Simulation summary

r2SCAN ΔSCF on r2SCAN+rVV10 geometries gives a surface Co atom (bonded to 9 Co, and to O of the adsorbate; 0.1 Å above the adsorbate-free surface's top heavy atom; one of 2 alike) beside intact adsorbed butanal on pristine Co(0001) (adsorption density 1.19 nm⁻²) (remark: its lab check passed, but had no case like this; its calibration, in a metal, may not carry over; about the mean of a spin-split line) a Co 2p3/2 BE (vs. E_F, one-point calibration to experiment) of 778.37 eV.